r2SCAN run on Sr4Nd4Ga3AlO16 (P1, triclinic) finished: energy separation between the CBM and the opposite-spin conduction band edge = 0.00 eV, splitting between the lowest and next conduction bands at the conduction band minimum = 0.53 eV, smallest separation ΔE_min to the next band for near-edge hole states = 0.00 eV, hole effective mass in the lightest direction = 0.97 m_0, splitting between the spin-up and spin-down valence band maxima = 0.00 eV, splitting between the top two valence bands at the VBM = 0.05 eV
a calculation of effective masses (r2SCAN on HSE06's structure, without spin-orbit coupling) run on Ca3Al4O9 (Cmm2, orthorhombic) finished: energy separation between the CBM and the opposite-spin conduction band edge = 0.00 eV, splitting between the lowest and next conduction bands at the conduction band minimum = 1.55 eV, smallest separation ΔE_min to the next band for near-edge hole states = 0.00 eV, hole effective mass in the lightest direction = 6.78 m_0, splitting between the spin-up and spin-down valence band maxima = 0.00 eV, splitting between the top two valence bands at the VBM = 0.04 eV
a calculation of effective masses (r2SCAN on HSE06's structure, without spin-orbit coupling) run on BeAl2SiN4 (Pc) finished: energy separation between the CBM and the opposite-spin conduction band edge = 0.00 eV, splitting between the lowest and next conduction bands at the conduction band minimum = 0.58 eV, smallest separation ΔE_min to the next band for near-edge hole states = 0.05 eV, hole effective mass in the lightest direction = 0.46 m_0, maximum eigenvalue of the hole effective-mass tensor = 3.26 m_0, splitting between the spin-up and spin-down valence band maxima = 0.00 eV
a calculation of effective masses (r2SCAN on HSE06's structure, without spin-orbit coupling) run on BeGaSiN3 (Cc, monoclinic) finished: energy separation between the CBM and the opposite-spin conduction band edge = 0.00 eV, splitting between the lowest and next conduction bands at the conduction band minimum = 0.81 eV, smallest separation ΔE_min to the next band for near-edge hole states = 0.00 eV, hole effective mass in the lightest direction = 1.48 m_0, maximum eigenvalue of the hole effective-mass tensor = 2.63 m_0, splitting between the spin-up and spin-down valence band maxima = 0.00 eV
a calculation of effective masses (r2SCAN on HSE06's structure, without spin-orbit coupling) run on Zn3Al4O9 (R3m, rhombohedral) finished: energy separation between the CBM and the opposite-spin conduction band edge = 0.00 eV, splitting between the lowest and next conduction bands at the conduction band minimum = 0.92 eV, smallest separation ΔE_min to the next band for near-edge hole states = 0.00 eV, hole effective mass in the lightest direction = 2.06 m_0, splitting between the spin-up and spin-down valence band maxima = 0.00 eV, splitting between the top two valence bands at the VBM = 0.00 eV